Computed values

Q: What does kinetic Monte Carlo on the mean of r2SCAN and BEEF-vdW give for oxygen adsorbed on a single atomic layer of rhodium on iridium (111) after a dose of 3 langmuir of O₂ at 600 kelvin?
A: The O coverage is 0.18 ML.